First-principles data

Pb₂TiO₃(TeO₃) (R3); HSE06; calculated direct band gap 3.90 eV; calculated band-gap energy (incl. SOC) 3.57 eV; D_calc 7.43 g/cm3; decomposition energy (negative if stable) 112 meV per atom
LiCuSb (P4/nmm); r²SCAN; cell volume per atom 18.0 Å³ per atom